DFT results

## HgZn$_{3}$S$_{4}$ (P3m1)
LDA results
volume per atom: 20 Å³/atom